DFT results

[r²SCAN on r²SCAN+rVV10 geometries] Si(100)-(2×1) with every dimer capped by one NH₂ and one H, the NH₂ groups aligned on one side of the row, surface Si atom (bonded to H and 2 Si, and to F of the adsorbate; 1.6 Å below the adsorbate-free surface's top heavy atom) beside reacted F2 (split into 2 × F (on Si)), coverage 0.85 per nm² (remark: other products may be lower): ground-state q_Bader(Si) = 1.35 e, Bader atomic charge q(Si) in the core-hole final state, hole charge counted = 0.51 e
[r²SCAN on r²SCAN+rVV10 geometries] CoSi₂(111) (bare, Si-Co-Si termination), surface Si atom (bonded to 3 Co and 3 Si, and to O of the adsorbate; level with the adsorbate-free surface's top heavy atom) beside reacted H2O2 (split into OH (on Si) and OH (on Co and Si)), coverage 0.91 per nm² (remark: other products may be lower): ground-state q_Bader(Si) = 1.17 e, Bader atomic charge q(Si) in the core-hole final state, hole charge counted = 0.37 e